DFT results

According to HSE06, a P antisite on the Ga site (P_Ga) in cubic gallium(III) phosphide (charge +1, spin 1/2, about C3v symmetry, nucleus: P with 3 Ga at 2.34 to 2.35 Å and 1 P at 2.57 Å, with the most spin) (remark: the isotropic part lacks core polarization) has an isotropic hfcc a(³¹P) of 672 MHz and an anisotropic part of the ³¹P hyperfine tensor, (A∥ − a_iso)/2 of 132 MHz.